{"formula": "the reaction Ni(CH3C(O)CHC(CH2)O)* → Ni* + CH3C(O)CHC(CH2)O* on Al-terminated NiAl(100)", "xc": "optB88-vdW//rev-vdW-DF2", "remark": "this method puts whole depositions too far uphill", "reaction energy (each species adsorbed separately) [eV]": -0.43}
{"formula": "near-interfacial O_i defect in an a-Al₂O₃/a-SiO₂ stack", "case": "distance to interface 2 = 0.1 Å, in a-SiO₂, local coordination 1 Al + 1 O at q = +1, 3 Al at q = -2", "xc": "HISS", "remark": "one site in one model; not converged with the cell's size; the same calculation in HSE06 missed its lab check", "transition level above valence band of amorphous Al2O3 (+1/0) [eV]": 2.03}
{"formula": "H atom transfer from adsorbed CH₃N(CH₂)CH₂CH₂N(CH₃)CH₃ to the Al-terminated Ni₂Al₃(101̄1) surface, leaving CH₃N(CH)CH₂CH₂N(CH₃)CH₃*", "xc": "harmonic transition-state theory on optB88-vdW//rev-vdW-DF2", "remark": "the same calculation in rev-vdW-DF2 missed its lab check on barriers; the barrier may be too low, as DFT didn't follow the whole path", "log10 of the forward rate constant in s⁻¹ (200 °C)": 2.7, "log10 of the forward rate constant in s⁻¹ (300 °C)": 4.8, "log10 of the forward rate constant in s⁻¹ (400 °C)": 6.2, "log10 of the backward rate constant in s⁻¹ (300 °C, per site at unit coverages)": 3.8}
{"formula": "sinoite (disilicon dinitride oxide)", "case": "Cr_Si, charge -1, spin 3/2, about C1 symmetry, nucleus: Si with 1 O at 1.63 Å and 3 N at 1.68 to 1.74 Å, 3.17 Å from the atom with the most spin", "xc": "HSE06", "remark": "the isotropic part lacks core polarization", "isotropic ²⁹Si hyperfine coupling a [MHz]": -9.22, "axial ²⁹Si hyperfine coupling b (A∥ = a + 2b) [MHz]": -0.79}
{"formula": "cubic silicon carbide", "sg": "F4̄3m", "case": "uniaxial deformation normal to the (110) planes, Poisson effect suppressed", "xc": "r²SCAN", "true tensile stress (at 1.2% tensile strain) [GPa]": 6.21, "true tensile stress (at 3% tensile strain) [GPa]": 14.7, "true tensile stress (at 6% tensile strain) [GPa]": 26.9, "true tensile stress (at 9% tensile strain) [GPa]": 36.7, "true tensile stress (at 12% tensile strain) [GPa]": 44.3, "true tensile stress (at 15% tensile strain) [GPa]": 50.0}
{"formula": "AlEt3 adsorbed on Si(111), with one Cl on each top Si atom", "case": "non-dissociative adsorption, θ = 0.87 nm⁻²", "xc": "r2SCAN+rVV10", "remark": "not checked against measurements; counts from the monomer, though the vapour can be largely dimers", "adsorption energy (negative if bound) [eV]": -0.53}
{"formula": "alpha-AlF₃ (011̄2), 6-fold coordinated site", "case": "reaction Al(OiPr)2* + F* → Al vacancy + AlF(OiPr)2(g) at a top Al atom (originally bonded to 6 F), cell area 1.92 nm²", "xc": "ωB97M-V//r2SCAN+rVV10", "remark": "not checked against measurements; a state may be metastable", "desorption energy of the etch product [eV]": 6.15}
{"formula": "single Mn atom adsorbed on Hf(0001)", "xc": "transition-state theory on r2SCAN+rVV10 with PBEsol's prefactor", "remark": "this method missed its lab check on barriers; the adatom is metastable, as it's lower once it enters or rearranges the surface; the slab's magnetism may be an artefact", "rate per path of hopping in the easiest direction (25 °C) [s⁻¹]": 1.5e+10, "rate per path of hopping in the easiest direction (100 °C) [s⁻¹]": 3.8e+10}